Simulation summary

C on O's site next to Mg on Hf's site in monoclinic HfO2 (P21/c) was studied in r²SCAN (remark: the host may rearrange around C_O–Mg_Hf(+4); C_O–Mg_Hf(+4) may not be converged; the host may rearrange around C_O(+6); C_O(+6) may not be converged), where its E_bind (isolated defects minus complex) for C_O•••••• + Mg_Hf′′ → (C_O-Mg_Hf)•••• equals 3.96 eV.